Simulation summary

K2CrF5 (C2/m) was studied in PBE+U, where its largest atomic spin magnetic moment equals 2.900 μB.